Crystal	Symmetry	System	Functional	Remark	Formation energy [eV]
Ti2MoAl intermetallic	No. 123	V_Mo× center, 32-atom simulation cell, with respect to the elemental phases	MACE-MPA-0 (machine-learned potential)	-	2.49
VO (vanadium oxide)	No. 129	H_i× center, 32-atom supercell, O-rich conditions	vdW-DF2	doubtful: the cells may differ in a second way, such as a distortion that only some of them made, so their differences needn't come from the stated change	-0.37
Ti2PtAl3 intermetallic	No. 65	V_Al× center (next to 4 Al, 4 Pt and 4 Ti), 36-atom simulation cell, with respect to the elemental phases	AM05	doubtful: it includes the strain energy of another functional's geometry	2.38
SnGe7C2	No. 119	C_Ge× center (site 4 of 4), 50-atom simulation cell, with respect to the elemental phases	PET-OMAD-S (machine-learned potential)	-	1.04
Hf3Ru4Al intermetallic	No. 166	Al_Hf× center (14-fold site), 32-atom simulation cell, with respect to the elemental phases	HSE	doubtful: it includes the strain energy of another functional's geometry	0.81
CsRb3Cd2Sn2 intermetallic	No. 6	V_Sn× center (8-fold site), 32-atom simulation cell, with respect to the elemental phases	MACE-MPA-0 (machine-learned potential)	-	1.00
Sc2BiSbTe6	Cm	neutral Te vacancy (site 4 of 6), 30-atom cell, from the pure elements	r²SCAN+D3(BJ)-ATM	-	2.76
Sc2Rh4Pt2B (scandium rhodium platinum boride)	No. 139	Pt_Rh× center, 36-atom simulation cell, with respect to the elemental phases	SevenNet-0 (machine-learned potential)	-	-0.38